First-principles data

LuZrSn in #62
functional: DFT (r2SCAN)
net magnetization: 0.50 Bohr magnetons per atom

Na7V2F11 in #12
functional: r2SCAN+U
formation energy per atom: -2.90 eV atom⁻¹

RhAsS in Pca21, start: r²SCAN
functional: GW (G₀W₀@r2SCAN)
theoretical band gap: 1.92 eV
experiment: RhAsS (phase not stated): band gap 1.2 eV

KLi3TiS4 in #215
functional: r2SCANh
formation energy per atom: -1.57 eV atom⁻¹

CoO2 in #141
functional: DFT (r2SCAN)
net magnetization: 0.34 Bohr magnetons per atom

Na(HF)2F·H2O in #9
functional: r2SCAN+rVV10
formation energy per atom: -1.80 eV atom⁻¹

polar LiOsO3
functional: r2SCAN+rVV10
cell volume per atom: 9.7 Å3/atom

Be2PO2F5 in C2
functional: DFT (PBE)
net magnetization: 0.00 Bohr magnetons per atom

CsAu3Se2 in P-3m1
functional: r2SCAN+rVV10
G: 8 GPa
elastic modulus: 21 GPa

Pt2Mo-type VNi2
functional: the RPA on formation and cohesion (on PBEsol's orbitals)
compound formation energy from RPA total energies: -0.22 eV atom⁻¹

K2Cr3F9 in #1
functional: r2SCAN+U
cell volume per atom: 14.3 Å3/atom

LaRh3Ge2 in P6/mmm
functional: DFT (r2SCAN)
formation energy per atom: -0.88 eV atom⁻¹